We ran HISS on substitutional carbon (C_O) near the interface in an amorphous SiO₂-on-InGaZnO₄ stack, both layers amorphous (2.2 Å into the a-InGaZnO₄ from interface 2) (remark: one site in one model; one charge is only metastable; the glass itself may hold the carrier; includes a wider rearrangement of the stack; an unsure charge correction; the same calculation in HSE06 missed its lab check) and found that its ε(+6/+4) − E_VBM, a-InGaZnO₄ is 4.07 eV and its ε(+6/+2) − E_VBM, a-InGaZnO₄ is 3.82 eV. We ran harmonic transition-state theory on RPBE//rev-vdW-DF2 on the elementary step CH₃CH(CH₃)OH* → CH₃C(CH₃)OH* + H* on Mo(110) precovered with 2.3 cyclopentadienyl groups per nm² (A = 1.75 nm²) (remark: may be too fast, as any rise to the separated fragments isn't counted; the reactant is unbound in this method, so this means little) and found that its log10 of the forward rate constant in s⁻¹ at 200 °C is 1.9, its log10 of the forward rate constant in s⁻¹ at 300 °C is 3.7 and its log10 of the forward rate constant in s⁻¹ at 400 °C is 5.1. We ran rev-vdW-DF2 on r2SCAN+rVV10 geometries on the reaction La-O + CH3OH → La-OCH3 + H-O of one molecule with one La-O bond in amorphous LaAlO3 (at one 2.33 Å bond picked as typical, with the attacked La bonded to 7 O, and the leaving O to 1 Al and 2 La at angles of 98° and 131° to the bond) (remark: barely checked against measurements; a learned potential made the glass; other bonds change too; probably about 0.2 eV too low, to judge by coupled cluster on molecules; the search is unsure in glasses with a metal; the attacked bond doesn't fully break; includes a lasting rearrangement of the glass; a higher saddle may lie on the way) and found that its transition-state energy relative to the gas-phase molecule and pristine glass is 1.91 eV. When an O atom (bonded to 3 Ga at 1.83 to 1.99 Å) in amorphous In-Ga mixed oxide with a molar In-to-Ga ratio of 1:5 (quenched, defect-free, sample ID 7) is calculated with r²SCAN (remark: such values missed their lab check; a learned potential made the glass; the sign means little, as η is near 1), the ¹⁷O quadrupolar coupling constant C_Q is -4.90 MHz and the asymmetry parameter η of the electric field gradient tensor is 0.91. When a single Bi adatom at an A step (with a square microfacet) of Hf(0001) is calculated with RPBE (remark: the same calculation in r2SCAN+rVV10 missed its lab check on metal adatoms; the slab's magnetism may be an artefact), the ΔE_ads at the bottom of the step, from the free atom (negative for exothermic adsorption) is -4.014 eV. When the reaction GaCl3(g) + NH2* → NH(GaCl2)* + HCl(g) (exchange with a surface group; the two bonds swap partners) at a surface Ga atom on otherwise clean GaN(10-10) surface (adjacent N-H group, surface supercell of 1.32 nm²) is calculated with ωB97M-V//r2SCAN+rVV10 (remark: not checked against measurements; other bonds change too), the reaction energy with both reactants and products at infinite separation is -1.05 eV. We ran rev-vdW-DF2 on H₂ adsorbed on Al-terminated Al₃Ta(110) precovered with 15.8 Ta per nm² (A = 1.4 nm²) (remark: an adsorbed state may be short-lived; it may split as it lands) and found that its adsorbate net charge from Bader charge analysis is -0.12 e, its ΔWF on adsorption is -0.04 eV and its highest-frequency harmonic mode of the adsorbate is 3227 cm⁻¹. We ran HSE06 on a defect pair of Ta replacing Hf and C replacing O in HfO₂ in Pca2₁ (charge 0, spin 1/2, on the O site with 3 Hf at a mean 2.10 Å, about C1 symmetry, nucleus: O with 4 Hf at 2.13 to 2.25 Å, 2.83 Å from the atom with the most spin) (remark: this charge is never the stable one; the electron may be partly the host's own) and found that its ¹⁷O A-tensor eigenvalue of smallest magnitude is -7.41 MHz, its principal component of A(¹⁷O) with the second-largest magnitude is -7.48 MHz, its ¹⁷O principal hyperfine coupling constant (largest in magnitude) is -17.9 MHz and its core correction A_1c to the ¹⁷O Fermi-contact hyperfine coupling is 2.58 MHz. We ran r2SCAN+rVV10 on the band of the rock of CH3 bonded to three Ru (the higher in wavenumber of 2 such; one mode per cell) at the reacting site after the step InMe3 → InMe2* + Me* on bare (0001)-oriented Ru (simulation cell of 1.0 nm²) (remark: not checked against measurements; the product may have lower forms) and found that its absolute IR intensity A per cell (E-field perpendicular to the surface) is 0.0 km/mol. When Rh replacing Li in ferroelectric TaLiO₃ in R3c is calculated with DD-RSH-CAM (remark: less sure for a partly filled d or f shell; an unsure finite-size correction), the (3+/5+) CTL above the VBM is 1.44 eV and the (3+/5+) CTL below the CBM is 5.10 eV. We ran rev-vdW-DF2 on r2SCAN+rVV10 geometries on one H2 molecule in amorphous-phase GeSe₂ (site of lowest insertion energy in one supercell, nearest atom of the unperturbed glass 3.45 Å from its center, tightest contact H–Se 3.25 Å) (remark: not checked against measurements; a learned potential made the glass) and found that its solution energy E_sol (gas-phase reference, negative = bound) is -0.13 eV. When a regular Si-O bond near the interface of amorphous Hf0.5Zr0.5O2 on amorphous SiO2 (1.5 Å into the amorphous SiO2 from interface 1, total charge 0, reaction: Si-O + H2O → Si-OH + H-O) is calculated with RPBE (remark: one path at one site in one model; an end point may not be fully relaxed; may include a change elsewhere in the stack; not checked against measurements), the energy of the final state relative to the initial state is 0.26 eV. We ran HSE06 on r2SCAN geometries on an O atom (bonded to 2 Ga and 1 Zn; 2.79 Å from the defect) at an O vacancy holding one H (charge +1; as H on metal; the missing O was bonded to 2 Ga and 2 Zn; nearest metals Ga at 1.7 Å, Ga at 2.2 Å, Zn at 2.5 Å, Zn at 2.5 Å and Zn at 2.9 Å) in amorphous Ga-Zn oxide (Ga:Zn = 2:1) (remark: such values missed their lab check; a learned potential made the glass) and found that its ¹⁷O quadrupolar coupling constant C_Q is 5.25 MHz. When the aqueous reaction Si(NH₂)F₂-N(SiH₃)₂ + F⁻ (Si–N cleavage, SiN_x cluster model) (3 additional explicit water molecules, 1 M etchant, associative mechanism) is calculated with PBE0-D3(BJ)/SMD//B3LYP-D4 (remark: this method missed its lab check; probably overstates the barrier, as another protonated group would leave first; ωB97M-V's Si-N barriers are far below those from measured etch rates), the base-10 logarithm of the per-bond Eyring rate in s⁻¹ at 25 °C and an etchant concentration of 1 mol L⁻¹ is 1.1. When substitutional tungsten (W_Hf) near the interface in an amorphous HfO₂-on-SiO₂ stack, both layers amorphous (within a-HfO₂, 0.3 Å beyond interface 2, first shell of 7 O) is calculated with HISS (remark: one site in one model; not converged with the cell's size; the same calculation in HSE06 missed its lab check), the spacing of the (q/q−1) and (q+1/q) charge transition levels, U_eff = ε(q/q−1) − ε(q+1/q), at q = +1 is 0.75 eV and the spacing of the (q/q−1) and (q+1/q) charge transition levels, U_eff = ε(q/q−1) − ε(q+1/q), at q = 0 is 1.04 eV. We ran harmonic transition-state theory on RPBE//rev-vdW-DF2 on the reaction CH3OH* + Cl* → CH3O* + HCl* on Rh(211) precovered with 5.6 Cl per nm² (1.07 nm² cell) and found that its log10 of the forward rate constant in site⁻¹ s⁻¹ at 200 °C and unit coverages is 3.0, its log10 of the forward rate constant in site⁻¹ s⁻¹ at 300 °C and unit coverages is 4.7, its log10 of the forward rate constant in site⁻¹ s⁻¹ at 400 °C and unit coverages is 5.9 and its log10 k_b (s⁻¹ per site, unit coverages) at 300 °C is 10.3.